DFT results

Calculations on the ScInAlN₃ (112̄0) surface (P3m1) (9.4 Å slab) with rev-vdW-DF2 yield a theoretical smallest direct gap of 0.396 eV. Calculations on a two-dimensional structure of BiSbS₂I₂ (Pmc2₁) (2 monolayers) with PBEsol+D3(BJ) yield an electron affinity of 4.57 eV. With LDA, we obtain for the Cu₂ZrP₂ (0001) surface (P3̄m1) (6.1 Å slab) a density of states within about 0.2 eV of the Fermi level of 0.196 states/eV per atom. Calculations on a two-dimensional structure of BaHfSe₆ with PBE yield a theoretical band gap of 0.00 eV. With PBEsol, we obtain for CrNi₃ (P6̄m2) a theoretical band gap of 0.00 eV. Calculations on the rock salt RbCl (001) surface (Fm3̄m) (16.3 Å slab) with PET-OMat-S+D3(BJ) (machine-learned potential) yield a surface energy of 0.19 J/m². Calculations on a film, in (100) orientation, of Ti₂BC (around 9 Å in thickness, indices relative to the ordered structure's axes, outermost Ti exchanged for Mn) with r2SCAN yield a theoretical band gap of 0.00 eV. Measurements on bulk SnS2 (CdI2 type, P-3m1) find a smallest direct gap of 2.88 eV (single crystal, forbidden direct transitions, optical absorption). Calculations on a two-dimensional structure of 1T-SnS₂ (4 monolayers) with LDA yield a theoretical smallest direct gap of 1.411 eV. With r2SCAN, we obtain for the NiAs-type TiS (101̄0) surface (11.3 Å slab) a surface energy of 1.14 J/m². Calculations on GeHf2O6 (C222) with PBEsol yield a density of 4.386 g/cm³, a mean distance to the nearest neighbour of 1.840 Å, a lattice constant a of 6.028 Å, a lattice constant b of 10.12 Å, a lattice constant c of 6.520 Å and a mean distance from Hf to its 4 nearest neighbours of 1.943 Å. With r2SCAN+D3(BJ), we obtain for a two-dimensional structure of tetragonal CuI (2 monolayers) a hole mass (harmonic mean over directions) of 0.632 m_e. With Stillinger-Weber (force field), we obtain for Zn₂Cd₂SSeTe₂ (Pmm2) a transverse speed of sound in a polycrystal of 2.234 km/s and an elastic Debye temperature of 247.2 K. Calculations on the ordered Ga₀.₅Al₀.₅Sb (112̄0) surface (R3m) (6.6 Å slab) with r2SCAN yield an ionization potential of 4.97 eV. Calculations on an Y-for-Ba substitution in ThCr2Si2-type BaPd₂As₂ (1/5 substitution) with r2SCAN+rVV10 (remark: doubtful: it includes the strain energy of another functional's geometry) yield a substitution energy of -0.13 eV. With PBEsol, we obtain for a neutral O vacancy (next to 3 Al) in Al4SnO8 (C2/m) (26-atom cell, from the pure elements) a formation energy of 6.34 eV. Calculations on InAlAsSb (R3m) with PBE yield a lattice constant a of 4.357 Å, a lattice constant c of 21.57 Å, a density of 4.756 g/cm³, a mean distance to the nearest neighbour of 2.641 Å and a shortest distance between two atoms of 2.608 Å.